First-principles data

When triclinic tetrathiafulvalene (C6H4S4) (at a pressure of 2 GPa) is calculated with rVV10, the calculated bandgap is 1.38 eV.